Simulation summary

At the r2SCAN level, V₆MoFe in P4/mmm, #123 shows a lattice constant a of 4.178 Å and a lattice constant c of 5.955 Å. At the r2SCAN level, SnGe₁₀Si in P3m1, #156 shows a lattice constant a of 4.053 Å and a lattice constant c of 19.88 Å. At the PBEsol level, a (110)-oriented film of Cs₂LiFeCl₆ (approximately 14 Å thick, with Br on the outermost Cl sites) (remark: doubtful: the smearing may have much effect on the result) shows a net magnetic moment of 0.49 μB per atom. At the rev-vdW-DF2 level, the YPtAg (0 1 0) surface in Cmcm, #63 (9.5 Å thin film) shows a density of states within about 0.2 eV of the Fermi level of 0.462 states/eV per atom. According to MS-B86bl, the YIr₂O₆ (112̄0) surface in P3̄1m, #162 (7.8 Å thin film) (remark: not the ground state; doubtful: it includes the strain energy of another functional's geometry) has a surface energy of 1.25 J/m². According to r2SCAN, a neutral vacant niobium site (site 1 of 2) in HfNb₂VN₄ in P3m1, #156 (32-atom supercell) has a mean outward shift of the defect site's first shell of neighbours of 0.053 Å and a largest shift of a host atom of 0.081 Å. According to OFR2, Ge substituting for Al in MoRu3Al2 in P4/mmm (1 in 8) (remark: doubtful: it includes the strain energy of another functional's geometry) has a substitution energy of 0.78 eV. According to PBEsol, the Ba₂SrFeO₆ (1 0 0) surface in I4/m, #87 (11.8 Å thin film) has a net magnetic moment of 0.40 μB per atom. According to HSE06, a neutral selenium-on-platinum antisite in a sheet of HfSnPtSe₆ (vs. pure elements, 36 atoms/cell) has a formation energy of 2.29 eV. According to LDA, the (110) surface of SrAgO2 in C2/m (20.0 Å film) (remark: doubtful: it includes the strain energy of another functional's geometry) has a surface energy of 1.47 J/m². At the r2SCAN+SOC level, the LaYGa₂ (1 1 0) surface in P4/mmm, #123 (10.2 Å thin film) (remark: doubtful: it includes the strain energy of another functional's geometry) shows a surface energy of 1.01 J/m². At the PET-OMAD-S (machine-learned potential) level, a neutral vacant strontium site in SrCaGaSi in Amm2, #38 (vs. pure elements, 28 atoms/cell) shows a formation energy of 2.46 eV. At the mBEEF level, Sb substituting for Bi (3-fold site) in Bi2AsS2 in C2/m (8.33% Sb) shows a calculated widest gap near the Fermi level of 0.538 eV and a calculated gap between filled and empty levels of 0.538 eV. At the HSEsol level, a sheet of Hf3S3Se2Te in R3 (1 layer) shows an ionization potential of 5.93 eV. According to WC, substitutional nitrogen on the oxygen site in LaNbPO in P4/nmm, #129 (1 out of 8) has a density of states within about 0.4 eV of the Fermi level of 0.410 states/eV per atom. At the r2SCAN+rVV10 level, CsCaMnCl₆ in C2, #5 (remark: doubtful) shows a hole mass (harmonic mean over directions) of 8.587 m_e. At the HSE06 level, the Fe₅B₂ (1 0 0) surface in Cmmm, #65 (4.3 Å thin film) shows a density of states within about 0.2 eV of the Fermi level of 0.176 states/eV per atom, a spin polarisation near the Fermi level of -3.75 % and a largest spin moment on one atom of 3.265 μB. According to MACE-MPA-0 (machine-learned potential), BaZnAl3 in I-4m2 has a formation energy of -0.22 eV per atom. At the r2SCAN level, the MgRh₄Se₈ (0 0 1) surface in F4̄3m, #216 (15.6 Å thin film) shows a work function of 5.58 eV. At the PBEsol level, Mg₄Zr₃TiO₁₂ in P1̄, #2 shows a formation energy of -3.06 eV per atom. At the HSE12s level, BaSrPtGe in R3m, #160 shows a calculated band gap of 0.00 eV. At the r2SCAN level, the BaCoTe₂O₈ (1 0 0) surface in C2/m, #12 (8.4 Å thin film) shows a mean distance to the nearest neighbour of 1.866 Å, a distance between the film's outermost nuclei of 7.507 Å and a shortest distance between two atoms of 1.598 Å. According to HLE16, the Ra₂TeF₂ (1 0 0) surface in I4/mmm, #139 (4.4 Å thin film) has a calculated band gap of 2.49 eV. At the r2SCAN+SOC level, IrPdCuGa in F4̄3m, #216 (remark: doubtful: it includes the strain energy of another functional's geometry) shows a formation energy of -0.32 eV per atom. At the BEEF-vdW level, NiZnAl₄ in I4₁/amd, #141 (remark: doubtful: it includes the strain energy of another functional's geometry) shows a formation energy of -0.20 eV per atom. At the HISS level, the (10-10) surface of Nb4V2C3 in P31m (13.7 Å film) shows a density of states within about 0.2 eV of the Fermi level of 0.369 states/eV per atom. At the BLYP level, substitutional tin on the arsenic site in In₂Al₂P₃As in Fmm2, #42 (1 out of 4) (remark: doubtful) shows a net spin moment of the cell of 0.148 μB and a largest spin moment on one atom of 0.038 μB. According to r2SCAN, SrNi₂Al₉ in P6/mmm, #191 has a density of states within about 0.4 eV of the Fermi level of 0.304 states/eV per atom. At the HISS level, substitutional gold on the platinum site (site 1 of 4) in Pt₉Zn₂Sn in P4/mmm, #123 (1 out of 18) shows a density of states within about 0.4 eV of the Fermi level of 0.453 states/eV per atom. According to LDA, a neutral Ca vacancy in Ca2CdI6 in C2/m (27-atom cell, from the pure elements) (remark: doubtful: it includes the strain energy of another functional's geometry) has a formation energy of 6.80 eV. At the r2SCAN level, a neutral antimony interstitial in K₂Pb₂AsSb in P3m1, #156 (24-atom supercell) shows a largest shift of a host atom of 1.700 Å. At the rVV10 level, substitutional arsenic on the tellurium site (next to 1 Hg and 3 Zn) in HgZnSTe in P2, #3 (1 out of 6) shows a substitution energy of 0.94 eV.